Calculated properties

crystal & symmetry & theory & result \\
\hline
Pd4Cu2Zn & P1, triclinic & r2SCAN & electrons per atom (filled shells, Pd 4d) 9.5; band centre from the Fermi level (filled shells, Pd 4d) -2.53 eV; electrons per atom (filled shells, Cu 3d) 9.8; band centre from the Fermi level (filled shells, Cu 3d) -2.45 eV; electrons per atom (filled shells, Zn 3d) 10; band centre from the Fermi level (filled shells, Zn 3d) -7.09 eV \\
Sr2CaLaIr & P4/mmm, tetragonal & r2SCAN & calculated band gap 0.0 eV \\
BaPuF6 & R-3m & r2SCAN+U & other spins edge below the valence band top 2.05 eV; other spins edge above the conduction band bottom 0.98 eV \\
CsScP2SeS6 & C2 & r2SCAN+rVV10 & electrons per atom (filled shells, S 3p) 4.6; band centre from the valence band top (filled shells, S 3p) -2.10 eV \\
CrNb3(PO4)6 & R3, rhombohedral & r2SCAN+U & mean Bader basin volume (Cr) 7.5 Å³; mean Bader basin volume (Nb) 8.8 Å³; mean Bader basin volume (P) 2.8 Å³; mean Bader basin volume (O) 16.3 Å³ \\
LaPt4Zn6 & P-6m2, hexagonal & r2SCAN & colour CIELAB (L*) 86; colour CIELAB (a*) 0.00; colour CIELAB (b*) 9; colour CIELAB (C*) 9 \\
C7H5ON & P-1, triclinic & r2SCAN+rVV10 & electrons per atom (filled shells, N 2p) 3.5; band centre from the valence band top (filled shells, N 2p) -3.63 eV \\
Cu2HgSiTe2Se2 & C2, monoclinic & HSE06 & calculated band gap 0.8 eV \\
Ba2Zn2F9 & Pnma & HSE06 & calculated band gap 0.2 eV \\
Mn2Al & I4/mmm & r2SCAN & formation energy -0.2 eV per atom \\
Na3IO4 & Pmn21 & r2SCAN & distance to the next valence band 0.00 eV \\
Nb2V3As2 & C2/m, monoclinic & r2SCAN & states at the Fermi level per eV per atom of its element (Nb 4d) 0.46; states at the Fermi level per eV per atom of its element (V 3d) 0.95; states at the Fermi level per eV per atom of its element (As 4s) 0.008; states at the Fermi level per eV per atom of its element (As 4p) 0.065 \\
MnFe(PO4)2 & Pmn21, orthorhombic & r2SCAN+U & energy above hull 11 meV/atom; density 3.61 g/cm³ \\
Li2(N2H4)(BH4)2 & P212121, orthorhombic & r2SCAN+rVV10 shifted to the HSE06 gap & refractive index at 589 nm (along a) 1.59; refractive index at 589 nm (along b) 1.59; refractive index at 589 nm (along c) 1.55 \\
CrNbI6 & Cm & r2SCAN+U+rVV10 & energy above hull 58 meV/atom; density 5.17 g/cm³; formation energy with spin-orbit coupling -0.527 eV/atom \\
La3Ag4In7 & C2/m, monoclinic & r2SCAN & electrons per atom (filled shells, In 5s) 1.2; band centre from the Fermi level (filled shells, In 5s) -5.60 eV; electrons per atom (filled shells, In 5p) 2.2; band centre from the Fermi level (filled shells, In 5p) -2.51 eV \\